DFT results

* Mg₂HfZn₃ (space group P4/mmm), (101)-oriented surface, 12.0-Å-thick slab: r2SCAN+D3(BJ)-ATM+SOC (remark: doubtful: it includes the strain energy of another functional's geometry) surface energy 1.54 J m⁻²